Computed values

| formula | symmetry | functional | result |
|---|---|---|---|
| BaMg2Hf2O7 | I4/mmm | DFT (r2SCAN) | electrons per atom (filled shells, Ba 5p) 5.9; band centre from the valence band top (filled shells, Ba 5p) -11.08 eV; electrons per atom (filled shells, Hf 5d) 1.8; band centre from the valence band top (filled shells, Hf 5d) -3.30 eV; electrons per atom (filled shells, O 2p) 5.2; band centre from the valence band top (filled shells, O 2p) -2.28 eV |
| La2Cu3SnGe4 | P-4m2 | DFT (r2SCAN) | field gradient Vzz (La) 3.67 ×10²¹ V/m²; field gradient's asymmetry (La) 0.76; quadrupole coupling size (La) 18.3 MHz; highest NQR line (La) 3.68 MHz; field gradient Vzz (Sn) -11.8 ×10²¹ V/m²; field gradient's asymmetry (Sn) 0.00 |
| YPt3Ga2 | P6/mmm | DFT (r2SCAN) | electrons per atom (filled shells, Ga 4p) 2.3; band centre from the Fermi level (filled shells, Ga 4p) -4.38 eV |
| C12H8CuN10 | P21/c | r2SCAN+rVV10 | nearest neighbours (C–H) 1.08 Å; nearest neighbours (C–N) 1.17 Å; nearest neighbours (Cu–N) 1.96 Å |